Simulation summary

Task: estimate the GFN1-xTB (tight binding) result for InGaP2 (P3m1) (at 1 GPa).
Answer: volume 23.8 A^3/atom

Task: estimate the DFT-r2SCAN result for NbRhPb (F-43m) (fixed NbRhSn cell).
Answer: average nearest-neighbor distance ⟨dNN⟩ 2.671 angstrom and mean bond length between the Pb site and its 4 nearest neighbours 2.671 angstrom

Q: What does OFR2 give for Nb2RuMo2 (I4/mmm)?
A: The computed Eg is 0.00 eV.

Task: estimate the SCAN+rVV10 result for Cs2LiBiBr6 (Fm-3m).
Answer: computed minimum vertical band gap 3.565 eV

Task: estimate the DFT-PBEsol result for AgInSiS4 (I-4) (remark: without LO-TO splitting).
Answer: top zone-centre optical mode 501 cm^-1

Task: estimate the RPA@r2SCAN result for L12 PdCu3 (Pm-3m).
Answer: E_f -0.13 eV per atom

Task: estimate the DFT-PBEsol result for CaBeSbH (P3m1).
Answer: electron band mass 0.52 m₀

Q: What does PET-OMat-S (machine-learned potential) give for Na2Al2P2S (C2/m)?
A: The volume is 21.9 A^3/atom.